First-principles data

Q: What does OFR2 give for tungsten substituting for titanium (site 1 of 3) in tetragonal Ti5Co3 (P4/mmm, #123) (1/20 substitution)?
A: The density of states within about 0.4 eV of the Fermi level is 0.841 states/eV per atom, the spin polarisation near the Fermi level is 19.09 % and the largest spin moment on one atom is 0.970 μB.

Q: What does r²SCAN+SOC give for orthorhombic Y4AlS3 (Cmmm, #65)?
A: The density of states within about 0.4 eV of the Fermi level is 0.341 states/eV per atom.

Q: What does r2SCAN meta-GGA give for a neutral vacancy on the gallium sublattice (next to 8 Al and 4 Ga) in monoclinic Ga5Al7 (C2/m, #12) (simulation box of 36 atoms)?
A: The density of states within about 0.4 eV of the Fermi level is 0.385 states/eV per atom.

Q: What does DFT-LDA give for tetragonal La8SiBi5 (I-4, #82)?
A: The density of states within about 0.4 eV of the Fermi level is 0.873 states/eV per atom.

Q: What does SCAN+rVV10 give for vanadium substituting for tantalum (17-fold site) in hexagonal Ta5Si3N (P63/mcm, #193) (10% V-doped)?
A: The density of states within about 0.4 eV of the Fermi level is 0.393 states/eV per atom.

Q: What does r2SCAN meta-GGA give for a neutral Sb vacancy (site 1 of 2) in Mn4SnSb3 (P-6m2) (32-atom cell)?
A: The density of states within about 0.4 eV of the Fermi level is 0.447 states/eV per atom, the spin polarisation near the Fermi level is -5.41 %, the net spin moment of the cell is 59.61 μB and the largest spin moment on one atom is 4.090 μB.

Q: What does MS-B86bl give for ZrNb2MoS8 (Imm2)?
A: The density of states within about 0.4 eV of the Fermi level is 0.632 states/eV per atom.

Task: estimate the r2SCAN meta-GGA result for monoclinic Ru4Co3Ir5 (C2, #5).
Answer: density of states within about 0.4 eV of the Fermi level 1.024 states/eV per atom, spin polarisation near the Fermi level -12.41 % and largest spin moment on one atom 1.707 μB

Task: estimate the HSE06 hybrid DFT result for a neutral Ca vacancy in Ca2Au4AgAl3 (P-4m2) (30-atom cell).
Answer: density of states within about 0.4 eV of the Fermi level 0.353 states/eV per atom

Q: What does DFT (PBEsol) give for a neutral vacancy on the palladium sublattice in rhombohedral Ti2PdN (R-3m, #166) (simulation box of 28 atoms) (remark: doubtful: the average over energy may be far from the value at the Fermi level itself, and can even change the other way)?
A: The density of states within about 0.4 eV of the Fermi level is 0.700 states/eV per atom.

Q: What does PBEsol+D3(BJ) give for monoclinic Au2Ga5 (C2/c, #15)?
A: The density of states within about 0.4 eV of the Fermi level is 0.266 states/eV per atom.

Q: What does r2SCAN meta-GGA give for calcium substituting for vanadium in A15 V3Pd (4.17% Ca-doped)?
A: The density of states within about 0.4 eV of the Fermi level is 1.166 states/eV per atom.

Task: estimate the r2SCAN meta-GGA result for a neutral nitrogen-on-silicon antisite defect in hexagonal Ti4AuSiN2 (P-6m2, #187) (simulation box of 32 atoms).
Answer: density of states within about 0.4 eV of the Fermi level 0.446 states/eV per atom

Task: estimate the HSE06 hybrid DFT result for a neutral vacancy on the tellurium sublattice (site 3 of 3) in trigonal Ti2Mo2S5Te3 (P3m1, #156) (simulation box of 36 atoms).
Answer: density of states within about 0.4 eV of the Fermi level 0.231 states/eV per atom

Task: estimate the DFT (PBEsol) result for a neutral magnesium-on-iron antisite defect in rhombohedral Mg2Fe3P (R-3m, #166) (simulation box of 24 atoms) (remark: not the ground state).
Answer: density of states within about 0.4 eV of the Fermi level 0.733 states/eV per atom, spin polarisation near the Fermi level -29.39 %, net spin moment of the cell 15.98 μB and largest spin moment on one atom 1.681 μB

Task: estimate the rev-vdW-DF2 result for a neutral vacancy on the gallium sublattice in orthorhombic BaZnGa (Pnma, #62) (simulation box of 24 atoms).
Answer: density of states within about 0.4 eV of the Fermi level 0.591 states/eV per atom

Q: What does r²SCAN+D3(BJ) give for a neutral Ru vacancy (next to 8 Hf) in Hf3ZrRu4 (Pmmm) (32-atom cell)?
A: The density of states within about 0.4 eV of the Fermi level is 0.278 states/eV per atom.

Task: estimate the DFT-LDA result for a neutral hafnium-on-niobium antisite defect in trigonal HfNbTe4 (P-3m1, #164) (simulation box of 24 atoms).
Answer: density of states within about 0.4 eV of the Fermi level 0.477 states/eV per atom

Task: estimate the r2SCAN meta-GGA result for a neutral C vacancy (site 5 of 7) in Hf3Ta4C7 (P1) (42-atom cell).
Answer: density of states within about 0.4 eV of the Fermi level 0.254 states/eV per atom

Task: estimate the HSE06 hybrid DFT result for a neutral indium-on-tantalum antisite defect in tetragonal TaNi6In (P4/mmm, #123) (simulation box of 32 atoms) (remark: doubtful: the average over energy may be far from the value at the Fermi level itself, and can even change the other way).
Answer: density of states within about 0.4 eV of the Fermi level 0.324 states/eV per atom

Q: What does r²SCAN+SOC give for orthorhombic Mg2Pd3Cu3 (Pmmm, #47)?
A: The density of states within about 0.4 eV of the Fermi level is 0.239 states/eV per atom.

Q: What does DFT-LDA give for tetragonal TiTa5Pt2 (P-4m2, #115)?
A: The density of states within about 0.4 eV of the Fermi level is 0.797 states/eV per atom.

Q: What does HSE06 hybrid DFT give for monoclinic Hf2ZrW3C6 (C2/m, #12)?
A: The density of states within about 0.4 eV of the Fermi level is 0.226 states/eV per atom.

Q: What does r²SCAN+SOC give for tetragonal Ti2IrGe2 (P4/mnc, #128)?
A: The density of states within about 0.4 eV of the Fermi level is 0.645 states/eV per atom.

Q: What does HSE06 hybrid DFT give for CoPtNi2Si5 (P3m1)?
A: The density of states within about 0.4 eV of the Fermi level is 0.276 states/eV per atom.

Task: estimate the LAK result for 1T-titanium(IV) selenide (P-3m1, #164).
Answer: density of states within about 0.4 eV of the Fermi level 0.247 states/eV per atom

Q: What does DFT (PBEsol) give for yttrium substituting for rhodium in A15 Cr3Rh (25% Y-doped)?
A: The density of states within about 0.4 eV of the Fermi level is 1.202 states/eV per atom.

Task: estimate the HSE06 hybrid DFT result for a neutral vacancy on the copper sublattice in tetragonal Zr2CuS4 (I41/amd, #141) (simulation box of 28 atoms).
Answer: density of states within about 0.4 eV of the Fermi level 0.292 states/eV per atom

Q: What does r2SCAN meta-GGA give for a neutral Zn vacancy (site 1 of 3) in Ba4PdZn3 (Pmm2) (32-atom cell)?
A: The density of states within about 0.4 eV of the Fermi level is 0.854 states/eV per atom.

Task: estimate the HSE12s result for orthorhombic VCrB2 (Amm2, #38).
Answer: density of states within about 0.4 eV of the Fermi level 0.325 states/eV per atom

Q: What does optB88-vdW give for triclinic CuAu2Sn4 (P-1, #2)?
A: The density of states within about 0.4 eV of the Fermi level is 0.377 states/eV per atom.

Task: estimate the HSE06 hybrid DFT result for indium substituting for silicon in monoclinic Zr3GeSi (C2/m, #12) (1/6 substitution).
Answer: density of states within about 0.4 eV of the Fermi level 0.602 states/eV per atom